Relaxed structures from a DFT study of cyclo[CCH(O)CH2CH2CCHCHCH] adsorbed on Rh(100)

They can include metastable forms and reference structures, such as a clean host or a free molecule. Learned potentials proposed many of the starting structures, and made any amorphous part.

A slab (C8H8ORh80), relaxed in rev-vdW-DF2 with the first 48 atoms held:
97
Lattice="10.7803 0 0 0 10.7803 0 0 0 25" pbc="T T F"
Rh 0 0 6
Rh 2.695 0 6
Rh 5.39 0 6
Rh 8.085 0 6
Rh 0 2.695 6
Rh 2.695 2.695 6
Rh 5.39 2.695 6
Rh 8.085 2.695 6
Rh 0 5.39 6
Rh 2.695 5.39 6
Rh 5.39 5.39 6
Rh 8.085 5.39 6
Rh 0 8.085 6
Rh 2.695 8.085 6
Rh 5.39 8.085 6
Rh 8.085 8.085 6
Rh 1.347 1.347 7.906
Rh 4.043 1.347 7.906
Rh 6.738 1.347 7.906
Rh 9.433 1.347 7.906
Rh 1.347 4.043 7.906
Rh 4.043 4.043 7.906
Rh 6.738 4.043 7.906
Rh 9.433 4.043 7.906
Rh 1.347 6.738 7.906
Rh 4.043 6.738 7.906
Rh 6.738 6.738 7.906
Rh 9.433 6.738 7.906
Rh 1.347 9.433 7.906
Rh 4.043 9.433 7.906
Rh 6.738 9.433 7.906
Rh 9.433 9.433 7.906
Rh 0 0 9.811
Rh 2.695 0 9.811
Rh 5.39 0 9.811
Rh 8.085 0 9.811
Rh 0 2.695 9.811
Rh 2.695 2.695 9.811
Rh 5.39 2.695 9.811
Rh 8.085 2.695 9.811
Rh 0 5.39 9.811
Rh 2.695 5.39 9.811
Rh 5.39 5.39 9.811
Rh 8.085 5.39 9.811
Rh 0 8.085 9.811
Rh 2.695 8.085 9.811
Rh 5.39 8.085 9.811
Rh 8.085 8.085 9.811
Rh 1.35 1.333 11.726
Rh 4.049 1.349 11.728
Rh 1.365 4.025 11.713
Rh 4.042 4.044 11.739
Rh 6.722 4.024 11.73
Rh 9.426 4.023 11.702
Rh 1.349 6.742 11.725
Rh 4.037 6.731 11.74
Rh 6.728 6.757 11.729
Rh 9.425 6.764 11.693
Rh 4.048 9.426 11.725
Rh 9.431 9.447 11.743
Rh 6.757 1.354 11.752
Rh 9.441 1.362 11.759
Rh 1.329 9.407 11.756
Rh 6.762 9.428 11.761
Rh 8.058 5.401 13.507
Rh 5.391 0.003 13.557
Rh 8.085 0.02 13.57
Rh 2.741 2.659 13.556
Rh 5.402 2.695 13.56
Rh 5.367 5.39 13.555
Rh 10.769 5.39 13.587
Rh 0.025 8.063 13.635
Rh 2.704 8.079 13.554
Rh 5.381 8.081 13.557
Rh 0.011 10.771 13.554
Rh 2.704 10.765 13.55
Rh 0.054 2.659 13.652
Rh 8.15 2.761 13.678
Rh 2.617 5.338 13.671
Rh 8.058 8.08 13.653
C 9.314 5.26 15.034
C 1.218 4.989 15.154
O 9.466 7.701 15.216
C 0.921 3.573 15.476
C 9.15 3.871 15.499
C 10.359 3.075 15.703
H 1.61 6.978 15.866
H 1.72 2.984 15.957
C 9.416 6.46 15.952
H 8.324 3.667 16.201
H 10.254 2.15 16.279
C 1.214 6.028 16.266
H 8.503 6.519 16.581
C 10.612 6.29 16.912
H 1.907 5.707 17.067
H 10.683 7.186 17.549
H 10.349 5.445 17.571

A slab (C8H8ORh80), relaxed in rev-vdW-DF2 with the first 48 atoms held:
97
Lattice="10.7803 0 0 0 10.7803 0 0 0 25" pbc="T T F"
Rh 0 0 6
Rh 2.695 0 6
Rh 5.39 0 6
Rh 8.085 0 6
Rh 0 2.695 6
Rh 2.695 2.695 6
Rh 5.39 2.695 6
Rh 8.085 2.695 6
Rh 0 5.39 6
Rh 2.695 5.39 6
Rh 5.39 5.39 6
Rh 8.085 5.39 6
Rh 0 8.085 6
Rh 2.695 8.085 6
Rh 5.39 8.085 6
Rh 8.085 8.085 6
Rh 1.347 1.347 7.906
Rh 4.043 1.347 7.906
Rh 6.738 1.347 7.906
Rh 9.433 1.347 7.906
Rh 1.347 4.043 7.906
Rh 4.043 4.043 7.906
Rh 6.738 4.043 7.906
Rh 9.433 4.043 7.906
Rh 1.347 6.738 7.906
Rh 4.043 6.738 7.906
Rh 6.738 6.738 7.906
Rh 9.433 6.738 7.906
Rh 1.347 9.433 7.906
Rh 4.043 9.433 7.906
Rh 6.738 9.433 7.906
Rh 9.433 9.433 7.906
Rh 0 0 9.811
Rh 2.695 0 9.811
Rh 5.39 0 9.811
Rh 8.085 0 9.811
Rh 0 2.695 9.811
Rh 2.695 2.695 9.811
Rh 5.39 2.695 9.811
Rh 8.085 2.695 9.811
Rh 0 5.39 9.811
Rh 2.695 5.39 9.811
Rh 5.39 5.39 9.811
Rh 8.085 5.39 9.811
Rh 0 8.085 9.811
Rh 2.695 8.085 9.811
Rh 5.39 8.085 9.811
Rh 8.085 8.085 9.811
Rh 1.34 1.343 11.731
Rh 4.046 1.331 11.725
Rh 6.743 1.347 11.715
Rh 9.442 1.353 11.734
Rh 1.333 4.05 11.705
Rh 6.731 4.045 11.725
Rh 9.421 4.047 11.729
Rh 4.041 4.057 11.723
Rh 6.728 6.728 11.74
Rh 9.448 6.725 11.745
Rh 4.047 6.752 11.736
Rh 1.36 9.428 11.745
Rh 4.033 9.441 11.749
Rh 6.736 9.433 11.722
Rh 9.444 9.427 11.724
Rh 1.363 6.715 11.765
Rh 8.072 2.689 13.531
Rh 8.075 5.396 13.546
Rh 8.101 10.775 13.545
Rh 2.643 2.648 13.62
Rh 5.41 2.686 13.612
Rh 10.747 2.659 13.585
Rh 5.395 5.392 13.588
Rh 10.776 5.449 13.64
Rh 0.006 8.097 13.556
Rh 2.704 8.096 13.573
Rh 5.394 8.091 13.554
Rh 8.085 8.089 13.553
Rh 0.004 10.765 13.553
Rh 5.433 10.755 13.555
Rh 2.756 0.065 13.725
Rh 2.697 5.382 13.659
C 2.529 3.996 15.123
C 3.196 1.47 15.206
O 0.105 4.033 15.157
C 4.606 1.897 15.403
C 4.898 3.321 15.616
C 3.844 4.333 15.61
H 5.278 1.208 15.943
H 0.358 1.9 15.969
C 1.284 3.828 15.959
H 5.804 3.572 16.176
H 3.955 5.156 16.329
C 2.401 1.484 16.518
C 1.157 2.389 16.557
H 2.062 0.459 16.747
H 1.262 4.587 16.767
H 3.093 1.768 17.331
H 0.788 2.451 17.593
